Computed values

TaZr2N3 (I4/mmm) (+1.5% uniaxial strain along [100]) was studied in DFT-PBEsol, where its D(E) averaged from about 0.2 eV below to about 0.2 eV above E$_{F}$ equals 0.357 states/eV per atom and its uniaxial tensile stress (negative in compression) equals 4.134 GPa. Within SCAN, tetragonal TaSi$_{2}$C$_{3}$ (#119) is found to have a D(E) averaged from about 0.2 eV below to about 0.2 eV above E$_{F}$ of 0.359 states/eV per atom. Within TPSS, hexagonal YAgMg (#189) is found to have a D(E) averaged from about 0.2 eV below to about 0.2 eV above E$_{F}$ of 0.975 states/eV per atom. Within DFT-PBE, rhombohedral InAlNSb (#160) is found to have a D(E) averaged from about 0.2 eV below to about 0.2 eV above E$_{F}$ of 0.245 states/eV per atom. Within DFT (LDA), trigonal Co$_{3}$NiSiSn (#156) is found to have a D(E) averaged from about 0.2 eV below to about 0.2 eV above E$_{F}$ of 1.003 states/eV per atom and a maximum local spin moment of 0.000 μ_B. Within DFT (LDA), HfMoC2 (P4/mmm) (on the lattice of TaMoC2) is found to have a D(E) averaged from about 0.2 eV below to about 0.2 eV above E$_{F}$ of 0.380 states/eV per atom and a Fermi velocity averaged over the Fermi surface of 6.864 10⁵ m/s. Within DFT-PBE, orthorhombic PdAuSn$_{8}$ (#21) (ε$_{biax}$ = -1.5% in the (100) plane) (remark: doubtful) is found to have a D(E) averaged from about 0.2 eV below to about 0.2 eV above E$_{F}$ of 0.423 states/eV per atom and an energy difference ΔE with respect to the unstrained lattice of 2.813 meV atom⁻¹. Within DFT-PBE, monoclinic KYAg$_{8}$ (#12) (ε$_{biax}$ = -3% in the (001) plane) is found to have a D(E) averaged from about 0.2 eV below to about 0.2 eV above E$_{F}$ of 0.359 states/eV per atom and an average in-plane stress (tensile positive) of -0.935 GPa. orthorhombic Ti$_{2}$WGe$_{6}$ (#21) (+3% (001) biaxial strain, out-of-plane dimension fixed) was studied in r2SCAN+rVV10, where its D(E) averaged from about 0.2 eV below to about 0.2 eV above E$_{F}$ equals 0.309 states/eV per atom. orthorhombic Ti$_{4}$CN$_{3}$ (#47) (ε$_{biax}$ = +1.5% in the (001) plane) was studied in DFT-PBE, where its D(E) averaged from about 0.2 eV below to about 0.2 eV above E$_{F}$ equals 0.390 states/eV per atom. Within r2SCAN+rVV10, an atomically thin sheet of NbW$_{2}$S$_{6}$ is found to have a D(E) averaged from about 0.2 eV below to about 0.2 eV above E$_{F}$ of 0.326 states/eV per atom. Cu2CdSnO4 (P-3m1) (+1% biaxial strain in the (10-10) plane) was studied in DFT-PBE, where its D(E) averaged from about 0.2 eV below to about 0.2 eV above E$_{F}$ equals 0.407 states/eV per atom, its spin polarisation of the electronic states near the Fermi level equals -55.48 % and its maximum local spin moment equals 0.223 μ_B.